DFT results

crystal & space group & system & theory & remark & ΔE vs. Pm order [meV/atom] \\
\hline
ordered GeS$_{0.25}$Se$_{0.75}$ & Cm, monoclinic & - & LDA & doubtful: it includes the strain energy of another functional's geometry & -0.270 \\
ordered MgS$_{0.25}$Se$_{0.75}$ & Cm, monoclinic & ordered Cm structure with 42% unlike-atom pairs & r2SCAN & doubtful: it includes the strain energy of another functional's geometry & 0.931 \\